Calculated properties

We ran r²SCAN on a periodically ordered alloy containing 1 C_Ga per 8 Ga lattice sites in gallium arsenide (GaAs) in F-43m (neutral Ga7CAs8 supercell, space group F-43m, uniaxial tension along [111], all other stress components relaxed) (remark: the structure may change to another form before the highest stress; run without spin, though a magnetic state lies lower at the highest stress; on a k-mesh that may miss the band edges) and found that its calculated band gap (from the highest filled to the lowest empty level, so zero if the guest adds carriers, at 22.5% tensile strain) is 0.00 eV.
When the Σ5 (430)/(100)[001] asymmetric tilt grain boundary in diamond-cubic C is calculated with HSE (remark: from thin grains and few k-points, so it can be tenths of an eV off), the calculated band gap is 5.13 eV, the highest occupied level relative to the bulk valence band maximum is -0.27 eV and the lowest empty level relative to the bulk conduction band minimum is -0.48 eV.
We ran HSE on the Σ83 (119)[1-10] symmetric tilt grain boundary in diamond-cubic Ge (remark: from thin grains and few k-points, so it can be tenths of an eV off; a lower structure may exist; may depend on the cell's size) and found that its calculated band gap is 0.79 eV, its highest occupied level relative to the bulk valence band maximum is -0.26 eV and its lowest empty level relative to the bulk conduction band minimum is -0.18 eV.
We ran HSE on free-standing monolayer PdS2 (pentagonal) and found that its calculated band gap is 2.19 eV.
When free-standing monolayer MoS2 (2H) under 2% biaxial tension is calculated with HSE, the calculated band gap is 1.75 eV.
We ran r²SCAN on decohesion at a (100) layer of phosphorus atoms substituting for silicon in cubic silicon (Si) in Fd-3m (1 P per 4 primitive in-plane unit cells (planar density 1.69 × 10¹⁴ cm⁻²), electrically neutral cell, fracture plane between layers 1.36 Å apart, P inside the crystal before fracture) (remark: on a k-mesh that may miss the band edges) and found that its calculated band gap (with any defect levels) is 0.00 eV.
When an ordered alloy with Y on 1 of 2 Al sites in AlN in P63mc (wurtzite structure, neutral AlYN2 cell of symmetry P3m1, Y fills whole (0001) planes, in tension along [0001], other stresses relaxed) is calculated with r²SCAN (remark: on a k-mesh that may miss the band edges), the calculated band gap (from the highest filled to the lowest empty level, so zero if the guest adds carriers, at 0% tensile strain) is 2.22 eV, the calculated band gap (from the highest filled to the lowest empty level, so zero if the guest adds carriers, at 1% tensile strain) is 2.19 eV, the calculated band gap (from the highest filled to the lowest empty level, so zero if the guest adds carriers, at 2.5% tensile strain) is 2.15 eV, the calculated band gap (from the highest filled to the lowest empty level, so zero if the guest adds carriers, at 5% tensile strain) is 2.10 eV, the calculated band gap (from the highest filled to the lowest empty level, so zero if the guest adds carriers, at 7.5% tensile strain) is 2.05 eV and the calculated band gap (from the highest filled to the lowest empty level, so zero if the guest adds carriers, at 10% tensile strain) is 2.00 eV.
When the Σ11 (113)[1-10] symmetric tilt grain boundary in rock-salt MgO is calculated with HSE (remark: from thin grains and few k-points, so it can be tenths of an eV off; the two grains' band edges are offset, which narrows the gap), the calculated band gap is 3.90 eV, the highest occupied level relative to the bulk valence band maximum is -0.05 eV and the lowest empty level relative to the bulk conduction band minimum is -0.70 eV.
When (101) cleavage of tetragonal magnesium fluoride (MgF2) in P4_2/mnm (rutile-type, interlayer spacing 1.00 Å at the cleavage plane, F as the top layer of each surface) is calculated with r²SCAN (remark: on a k-mesh that may miss the band edges), the calculated band gap (at a rigid opening of 0.15 Å) is 8.00 eV, the calculated band gap (at a rigid opening of 0.3 Å) is 7.80 eV, the calculated band gap (at a rigid opening of 0.41 Å) is 7.63 eV, the calculated band gap (at a rigid opening of 0.45 Å) is 7.56 eV, the calculated band gap (at a rigid opening of 0.6 Å) is 7.32 eV and the calculated band gap (at a rigid opening of 0.8 Å) is 7.01 eV.
We ran r²SCAN on rhombohedral lithium niobate (LiNbO3) in R3c (LiNbO3 structure, sheared on the (01-12) plane in the [01-1-1] direction, all other stresses zero) (remark: on a coarse k-mesh that may miss the band edges) and found that its band gap (at r2SCAN's highest stress) is 3.55 eV.
We ran r²SCAN on (110) cleavage of cubic barium fluoride (BaF2) in Fm-3m (CaF2-type, interlayer spacing of 2.19 Å at the cleavage plane, mixed Ba–F termination on both faces) (remark: on a k-mesh that may miss the band edges) and found that its calculated band gap (at a rigid opening of 1.05 Å) is 6.63 eV, its calculated band gap (at a rigid opening of 1.4 Å) is 6.38 eV, its calculated band gap (at a rigid opening of 1.9 Å) is 6.08 eV, its calculated band gap (at a rigid opening of 2.6 Å) is 5.84 eV and its calculated band gap (at a rigid opening of 3.6 Å) is 5.74 eV.
When free-standing monolayer 1T-HfS2 is calculated with G0W0@r²SCAN, the calculated band gap is 3.04 eV.